Calculated properties

EAM (force field) gives β1-Cu3Al (space group Fm-3m) (+2% uniaxial strain along [001]) a strain energy per atom of 0.054 meV atom⁻¹ and a tension-positive uniaxial stress of -0.002 GPa.
vdW-DF3-opt1 predicts that CsRbTeF6 (space group P3) (+1% biaxial strain parallel to (0001)) has a strain energy per atom of 0.160 meV atom⁻¹ and an average in-plane stress (σ_xx + σ_yy)/2 (tensile > 0) of 0.139 GPa.
MACE-MPA-0 (machine-learned potential) predicts that Zr2NbCo2 (space group Immm) (+3.6% (001) biaxial strain, out-of-plane dimension fixed) has a strain energy per atom of 48.94 meV atom⁻¹ and an average in-plane stress (σ_xx + σ_yy)/2 (tensile > 0) of 11.61 GPa.
DFT (r2SCAN) predicts that triclinic Mg2V2O7 (+0.8% [100] uniaxial strain) has a strain energy per atom of 0.287 meV atom⁻¹ and a tension-positive uniaxial stress of 0.926 GPa.
PET-OMat-S (machine-learned potential) gives ZrSi2-type HfSi2 (+0.5% biaxial strain parallel to (010)) a strain energy per atom of 0.615 meV atom⁻¹ and an average in-plane stress (σ_xx + σ_yy)/2 (tensile > 0) of 1.230 GPa.
DFT-PBEsol predicts that InTaO4 (space group C2/m) (-0.75% uniaxial strain along [010]) has a strain energy per atom of 0.557 meV atom⁻¹ and a tension-positive uniaxial stress of -1.650 GPa.
MACE-MPA-0 (machine-learned potential) predicts that B20 CoSi (space group P213) (+1.5% uniaxial strain along [111]) has a strain energy per atom of 2.528 meV atom⁻¹ and a tension-positive uniaxial stress of 4.967 GPa.
SevenNet-0+D3(BJ) (machine-learned potential) predicts that In3GaSe3S (space group Cm) (+1.5% uniaxial strain along [001], other dimensions held) has a strain energy per atom of 1.369 meV atom⁻¹ and a tension-positive uniaxial stress of 1.047 GPa.